formula & case & method & remark & relative energy (rutile = 0) [meV per formula unit] \\
\hline
(N, F) co-doped anatase TiO$_2$ (1 N_O + 1 F_O in 16 f.u.) & lowest-energy configuration found, zero stress & HSE06 on r²SCAN+rVV10 geometries & the same calculation in r2SCAN+rVV10 missed its lab check; these methods wrongly put other TiO2 phases below rutile & -87.3 \\
anatase TiO$_2$ supercell of 16 formula units with 1 Al and 1 V substituting for Ti & lowest-energy configuration found, zero stress & PBEsol & the same calculation in r2SCAN+rVV10 missed its lab check; these methods wrongly put other TiO2 phases below rutile & -36.5 \\
brookite TiO2 with 2 Pb for Ti and 2 O vacancies in 8 formula units & lowest-energy configuration found, zero stress & PBEsol & the same calculation in r2SCAN+rVV10 missed its lab check; the rutile cell is probably only metastable; the rutile cell is partly reconstructed; the brookite cell is probably only metastable; the brookite cell is partly reconstructed; these methods wrongly put other TiO2 phases below rutile; the brookite cell's phonons weren't tested & -125.0 \\
TiO$_2$ (brookite, 8 f.u.) with Sr-for-Ti substitution (×1) and O vacancy (×1) & lowest-energy configuration found, zero stress & PBEsol & the same calculation in r2SCAN+rVV10 missed its lab check; the brookite cell is partly reconstructed; these methods wrongly put other TiO2 phases below rutile; the brookite cell's phonons weren't tested & -45.1 \\
Al/Sb-substituted TiO$_2$ with the α-PbO$_2$ crystal structure (4 Ti-site Al and 4 Ti-site Sb per 8 f.u.) & lowest-energy configuration found, zero stress & PBEsol & the same calculation in r2SCAN+rVV10 missed its lab check; these methods wrongly put other TiO2 phases below rutile; the α-PbO2-type cell's phonons weren't tested & 13.1 \\
Te-doped anatase TiO$_2$ (3 Te replacing Ti per 8 f.u.) & one special quasirandom structure, stress-free & r²SCAN+rVV10 & this method missed its lab check; the anatase cell is partly reconstructed; these methods wrongly put other TiO2 phases below rutile & -37.8 \\
brookite SnO2 & no external stress & PBEsol & the same calculation in r2SCAN+rVV10 missed its lab check; the brookite cell's phonons weren't tested & 169.2 \\
In/Sb-substituted TiO$_2$ with the α-PbO$_2$ crystal structure (1 Ti-site In and 1 Ti-site Sb per 8 f.u.) & lowest-energy configuration found, zero stress & r²SCAN+rVV10 & this method missed its lab check; these methods wrongly put other TiO2 phases below rutile; the α-PbO2-type cell's phonons weren't tested & -35.9 \\